{"formula": "ordered Ba0.5Sr0.5PbO2", "sg": "#65", "xc": "r²SCAN", "remark": "doubtful", "me* [m₀]": 0.18}
{"formula": "ordered Mg0.5Cd0.5S0.5Se0.5(010) slab", "sg": "#8", "case": "t_film = 4.2 Å", "xc": "HSE", "theoretical smallest valence-to-conduction band gap at the same k-point [eV]": 3.658}
{"formula": "Ca2MgPt7P3", "sg": "#119", "case": "Pt_P^{0} (4-fold site), supercell size: 26 atoms, reference: pure elements", "xc": "PET-OMat-S (machine-learned potential)", "E_f [eV]": 2.32}
{"formula": "Rh3CuGa4", "sg": "C2/m", "case": "Mn substituting for Rh (12-fold site), 1 in 12", "xc": "GGA-PBEsol", "substitution energy E_sub [eV]": 1.28}